Computed values

Crystal	Symmetry	Case	Theory	Result
chalcostibite CuSbS2	Pnma	(015) surface	r2SCAN+D4	E_surf 0.43 J m-2
rhombohedral F6GeHg(01-12) slab	R-3, rhombohedral	-	r2SCAN+rVV10	semilocal IP 9.87 eV; electron affinity at the semilocal level 6.47 eV
monoclinic ordered Sr0.5Ca0.5O2H	C2/m, monoclinic	-	r2SCAN	modulus of elasticity in shear 17 GPa; E 44 GPa
ThW2SiC	Cmcm	-	r2SCAN	modulus of elasticity in shear 89 GPa; E 234 GPa
triclinic ordered RuSn0.25Ge0.5Si0.25	P1, triclinic	-	r2SCAN	modulus of elasticity in shear 89 GPa; E 230 GPa
U2B2O8(SeO3)	P-1	-	HSE06	computed band gap 3.57 eV
cubic AlAuHf	F-43m, cubic	-	r2SCAN	V/N 20.3 Å^3/atom
CsCl-type CoHf	-	elements: metals	r2SCAN	lowest formation energy of an AB + BA antisite defect pair 3.63 eV